First-principles data

reactant complex of the gas-phase abstraction Ir(EtCp)(CO)2 + O → Ir(cyclo[C(CH2CH2)CHCHCHCH])(CO)2 + OH, triplet | PBE0-D3(BJ)//ωB97X-D3(BJ) (remark: not checked against measurements) | ΔH_298 with respect to the isolated reactants: -54.2 kJ mol⁻¹
gas-phase proton-transfer reaction MoClF5 + HCl → MoCl2F4 + HF | ωB97X-D3(BJ) | ΔS‡(298 K, 1 bar) relative to separated reactants on the singlet surface: -146.5 J/(mol K) | ZPVE term in the enthalpy barrier for the singlet channel with respect to infinitely separated reactants: 2.5 kJ mol⁻¹